Computed values

A recoiling O atom in HfO2 (monoclinic baddeleyite structure, axes a < b < c, β = 99°, bonded to 3 Hf, 192-atom cell at 0 K, kicked about 3° off [010], 40° from pointing at a bonded neighbour, on a line that passes 1.2 Å from the O atom 2.5 Å ahead, one trajectory after a recoil of 22.6 eV) was studied in r2SCAN molecular dynamics, where its potential energy over the perfect crystal's (at 27.69 fs) equals 15.69 eV, its potential energy over the perfect crystal's (at 41.2 fs) equals 13.88 eV, its potential energy over the perfect crystal's (at 63.52 fs) equals 15.36 eV, its potential energy over the perfect crystal's (at 95.12 fs) equals 13.74 eV, its potential energy over the perfect crystal's (at 138.59 fs) equals 13.42 eV and its potential energy over the perfect crystal's (at 209.28 fs) equals 11.91 eV.

The Ga primary knock-on atom (PKA) in Ga1 P1 (F-43m) (struck atom bonded to 4 P, 14.3 eV transferred, single event, 144 atoms per cell, 0 K, initial momentum ~3° off [110] and 38° off the direction to a bonded atom, Ga lying 3.9 Å downrange at a lateral offset of 0.2 Å) was studied in PBEsol on r2SCAN geometries (remark: not checked against measurements), where its potential energy over the perfect crystal's (at the trajectory's highest frame) equals 9.44 eV.

Within PBEsol on r2SCAN geometries, the B primary knock-on atom (PKA) in B1 N1 (hexagonal BN structure, bonded to 3 N, 192-atom cell at 0 K, at r2SCAN+rVV10's lattice, kicked about 3° off [0001], 88° from pointing at a bonded neighbour, on a line that passes 0.2 Å from the N atom 3.2 Å ahead, one trajectory after a recoil of 39.1 eV) (remark: not checked against measurements) is found to have a potential energy over the perfect crystal's (at the trajectory's highest frame) of 28.60 eV.

A recoiling N atom in GaN (P63mc) (wurtzite structure, bonded to 4 Ga, 192-atom cell at 0 K, kicked along [0.45 -1 0.55 0.56], 32° from pointing at a bonded neighbour, on a line that passes 1.0 Å from the Ga atom 1.6 Å ahead, one trajectory after a recoil of 15.7 eV) was studied in HSE06 on r2SCAN geometries (remark: not checked against measurements), where its potential energy over the perfect crystal's (at the trajectory's highest frame) equals 13.92 eV.

The W primary knock-on atom (PKA) in Se2 W1 (2H, PKA with 6 Se neighbours, 150 atoms, T = 0 K, r2SCAN+rVV10 lattice, direction [1 -0.71 -0.29 -0.73], 24° from the closest bond vector, passing 1.0 Å from the Se atom 2.3 Å ahead, one run with E_PKA = 27.1 eV) was studied in HSE06 on r2SCAN geometries (remark: not checked against measurements), where its potential energy over the perfect crystal's (at the trajectory's highest frame) equals 22.12 eV.